At the r²SCAN+rVV10 level, LaAs₂ in Cc, monoclinic shows a formation energy with respect to competing phases of 7 meV/atom.

According to a fit to the RPA's screening (on r²SCAN's bands), BeCaC in Pnma, orthorhombic has a screening wave vector of 1.28 Å⁻¹.

At the r²SCAN+rVV10 level, LuRb₃F₆ in I4/mmm, tetragonal shows a density of 4.10 g/cc, a formation energy with respect to competing phases of 120 meV/atom and a cohesion energy of 4.71 eV atom⁻¹.

According to r²SCAN+rVV10, VO₄Cl in P2₁, monoclinic has an atomic volume of 13.2 A^3/atom.

According to r²SCAN with independent particles and HSE06's gap, ReSr₂NaO₆ in I4/m, tetragonal has an IPA optical dielectric constant of 4.55, an Abbe no. of 14.5, a difference in optical absorption threshold between polarizations of 0.08 eV, a theoretical maximum solar cell efficiency for a film 500 nm thick of 0.5 % and an α(589 nm) of 0.00 per μm.

According to DFT (r2SCAN), Sr₄As₂O in I4/mmm, tetragonal (remark: without LO-TO splitting) has a maximum zone-center phonon frequency (no LO-TO splitting) of 357 cm⁻¹.

At the r²SCAN+rVV10 level, Pb₄AuRb₃ in Imm2, orthorhombic shows a net magnetization of 0.00 μB/atom.

According to PET-OMAD, Reuss's bound at 300 K (on a structure that the potential relaxed and DFT didn't), ZrIrSn in F-43m has a MLFF Reuss bound on the bulk modulus at T = 300 K of 137 GPa.

According to DFT (r2SCAN), Ti₂BaO₅ in C2/m, monoclinic has a calculated E_P at the smallest direct gap of 0.19 eV.

According to DFT (r2SCAN), Zn₄Sb₂O₉ in P-3c1, trigonal has a density of 6.56 g/cc, a formation energy with respect to competing phases of 44 meV/atom and a cohesion energy of 4.02 eV atom⁻¹.

According to DFT (r2SCAN), ZrLiTe₂ in P6₃/mmc, hexagonal has a density of 5.82 g/cc, a cohesion energy of 4.08 eV atom⁻¹ and a density of states at the Fermi level of 0.17 per eV per atom.

At the r²SCAN+rVV10 level, ZrLuSb in P4/nmm, tetragonal shows a density of 8.90 g/cc, a formation energy with respect to competing phases of -49 meV/atom, a cohesion energy of 5.33 eV atom⁻¹ and a density of states at the Fermi level of 0.82 per eV per atom.